Compound & Theory & Interfacial energy per unit area (γ$_{int}$) [J m⁻²] \\
\hline
TiCu$_{2}$Al contact to AlN (0001) & DFT-r2SCAN & 2.33 \\